Crystal  Symmetry  Method  Remark  Result
Fm-3m Al(100) on I-42m Cu2CdGeSe4(001)  -  r²SCAN+rVV10  this method failed a lab check: work of separation  interface separation energy 0.972 J/m^2
P6/mmm SrPd5(11-21) on Pnma Mg2SiO4(010)  -  r²SCAN+rVV10  -  d$_{min}$ (film–substrate) 2.11 Å; interfacial dipole -0.231 eV
PrFe$_4$B$_4$(100) surface  P4$_2$/n  r²SCAN  -  surface energy per unit area 2.01 J/m^2
Nb$_3$B$_2$(110) [P4/mbm] grown on bismuth metasilicate (110) [Cmc2$_1$]  -  r²SCAN+rVV10  this method failed a lab check: work of separation  interface separation energy 3.01 J/m^2